Computed values

S vacancy in CaZnS2 (Pna21) was studied in the study of a defect in DD-RSH-CAM (with r2SCAN's lattice and size correction), where its anion vacancy's donor level below the conduction-band bottom, by DD-RSH-CAM equals 2.20 eV, its defect's acceptor level by DD-RSH-CAM, above the valence-band top equals 3.91 eV and its defect's deepest level by DD-RSH-CAM, from the nearer band edge equals 2.20 eV.
Within the study of a defect in DD-RSH-CAM (with r2SCAN's lattice and size correction), S vacancy in MgZnS2 (Pna21) is found to have an anion vacancy's donor level below the conduction-band bottom, by DD-RSH-CAM of 2.20 eV, a defect's acceptor level by DD-RSH-CAM, above the valence-band top of 4.41 eV and a defect's deepest level by DD-RSH-CAM, from the nearer band edge of 2.20 eV.
An O-site vacancy (VO) in GeO₂ (P3̄m1) was studied in the study of a defect in DD-RSH-CAM (with r2SCAN+rVV10's lattice and size correction), where its anion vacancy's donor level below the conduction-band bottom, by DD-RSH-CAM equals 2.91 eV, its defect's acceptor level by DD-RSH-CAM, above the valence-band top equals 6.61 eV and its defect's deepest level by DD-RSH-CAM, from the nearer band edge equals 3.01 eV.
Within the study of a defect in DD-RSH-CAM (with r2SCAN+rVV10's lattice and size correction), a Cl-site vacancy (VCl) in MgCsCl₃ (P6₃/mmc) is found to have an anion vacancy's donor level below the conduction-band bottom, by DD-RSH-CAM of 2.60 eV, a defect's acceptor level by DD-RSH-CAM, above the valence-band top of 6.99 eV and a defect's deepest level by DD-RSH-CAM, from the nearer band edge of 2.60 eV.